First-principles data

Si at the Σ9 (221)[1-10] symmetric tilt grain boundary in bcc Mo, substituting for Mo 0.8 Å from the boundary plane, one solute atom per 0.89 nm² by r2SCAN meta-GGA (remark: this method missed its lab check) => E_seg vs. substitutional solute in bulk Mo (E_seg < 0: segregation favored) -0.70 eV